DFT results

According to HSE06 hybrid DFT, the Ge_{Al}–Ti_{Al} pair in AlN (aluminum nitride) (charge +1, spin 1/2, about Cs symmetry, nucleus: Al with 4 N at 1.88 to 1.91 Å, 3.02 Å from the atom with the most spin) (remark: the isotropic part lacks core polarization) has an isotropic ²⁷Al hyperfine coupling a of 21.0 MHz and an axial ²⁷Al hyperfine coupling b (A∥ = a + 2b) of 0.93 MHz.